amorphous In-Ga-Zn oxide (In:Ga:Zn = 5:1:6), In atom (with a share of the trapped electrons; neighbours O at 2.10, 2.13, 2.22 and 2.27 Å; nearest metal Zn at 2.84 Å; 2.43 Å from the defect) at an O vacancy holding one H (charge -1; as H on metal; the missing O was bonded to 1 In and 2 Zn; nearest metals Zn at 1.9 Å, Zn at 2.0 Å, In at 2.4 Å, In at 2.7 Å and Zn at 2.8 Å) by r2SCAN (remark: a learned potential made the glass; metals trap two of the electrons, and in HSE06 such forms are almost never as stable as charge +1) -> change in s-orbital occupation in the atomic sphere relative to the same atom in the defect-free structure 0.10
amorphous oxide of In and Ga in the atomic ratio 2:1, Ga atom (with a share of the trapped electrons; neighbours O at 1.88, 1.91 and 1.92 Å; nearest metal In at 2.65 Å; 3.42 Å from the defect) at interstitial H (charge -1; as a hydroxyl; nearest metals In at 2.4 Å, Ga at 2.4 Å, In at 2.6 Å, In at 2.6 Å and In at 3.1 Å) by r2SCAN (remark: a learned potential made the glass; metals trap two of the electrons, and in HSE06 such forms are almost never as stable as charge +1; includes a lasting rearrangement of the glass) -> change in s-orbital occupation in the atomic sphere relative to the same atom in the defect-free structure 0.15
amorphous oxide of Ga and Zn in the atomic ratio 1:1, Ga atom (with a share of the trapped electrons; neighbours O at 1.85, 1.86 and 1.94 Å; nearest metal Ga at 2.31 Å; 1.98 Å from the defect) at an O vacancy holding one H (charge -1; as H on metal; the missing O was bonded to 2 Ga and 1 Zn; nearest metals Ga at 1.4 Å, Ga at 2.0 Å, Zn at 2.0 Å, Ga at 3.3 Å and Ga at 3.5 Å) by r2SCAN (remark: a learned potential made the glass; metals trap two of the electrons; includes a lasting rearrangement of the glass) -> change in s-orbital occupation in the atomic sphere relative to the same atom in the defect-free structure 0.12
amorphous In-Ga oxide (In:Ga = 1:1), Ga atom (with a share of the trapped electrons; neighbours O at 1.91, 1.92 and 1.94 Å; nearest metal In at 2.69 Å; 1.72 Å from the defect) at an O vacancy holding one H (charge -1; as H on metal; the missing O was bonded to 3 In and 1 Ga; nearest metals In at 1.6 Å, Ga at 1.7 Å, In at 2.4 Å, In at 2.4 Å and Ga at 3.6 Å) by r2SCAN (remark: a learned potential made the glass; metals trap two of the electrons, and in HSE06 such forms are almost never as stable as charge +1) -> change in s-orbital occupation in the atomic sphere relative to the same atom in the defect-free structure 0.09
amorphous In-Ga oxide (In:Ga = 1:5), Ga atom (with a share of the trapped electrons; neighbours O at 1.82, 1.86 and 1.91 Å; nearest metal Ga at 2.43 Å; 1.27 Å from the defect) at an O vacancy (charge 0; the missing O was bonded to 1 In and 2 Ga; nearest metals Ga at 1.3 Å, Ga at 1.8 Å, In at 2.4 Å, Ga at 3.3 Å and Ga at 3.6 Å) by r2SCAN (remark: a learned potential made the glass) -> change in s-orbital occupation in the atomic sphere relative to the same atom in the defect-free structure 0.09
amorphous In-Zn oxide (In:Zn = 2:1), In atom (with a share of the trapped electrons; neighbours O at 2.11, 2.14, 2.17 and 2.19 Å; nearest metal In at 2.92 Å; 4.39 Å from the defect) at interstitial H (charge -1; as a hydroxyl; nearest metals Zn at 2.5 Å, Zn at 2.6 Å, Zn at 2.6 Å, In at 2.7 Å and In at 2.8 Å) by r2SCAN (remark: a learned potential made the glass; it may ionize in a larger cell; metals trap two of the electrons, and in HSE06 such forms are almost never as stable as charge +1) -> change in s-orbital occupation in the atomic sphere relative to the same atom in the defect-free structure 0.08
In-Ga-Zn oxide (amorphous, 1:2:1 metal atomic ratio), In atom (with a share of the trapped electrons; neighbours O at 2.21, 2.26 and 2.31 Å; nearest metal Zn at 2.75 Å; 1.64 Å from the defect) at an O vacancy holding one H (charge -1; as H on metal; the missing O was bonded to 1 In, 1 Ga and 1 Zn; nearest metals In at 1.6 Å, Zn at 1.9 Å, Ga at 2.1 Å, Ga at 3.1 Å and Ga at 3.3 Å) by r2SCAN (remark: a learned potential made the glass; it may ionize in a larger cell; metals trap two of the electrons, and in HSE06 such forms are almost never as stable as charge +1; includes a lasting rearrangement of the glass) -> change in s-orbital occupation in the atomic sphere relative to the same atom in the defect-free structure 0.37